DFT results

formula, case, functional, remark, energy barrier with respect to the adsorbed state [eV]
clean Co(0001) surface, "reaction Ru(acac)3 → Ru(acac)2* + acac* (Ru(acac)3 = tris(acetylacetonato)ruthenium), 1.47 nm² supercell", RPBE//r2SCAN+rVV10, "r2SCAN+rVV10 missed its lab check on barriers; crowded by its periodic images; from a constrained structure, not a true saddle; the adsorbed molecule has a nearly broken bond", 0.37